DFT results

- BeHg7SSe7 (P3m1): B3PW91 calculated E_gap 0.4 eV
- AlGa₃O₄F₄ (#156): HSE06+D3(BJ) calculated E_gap 4.8 eV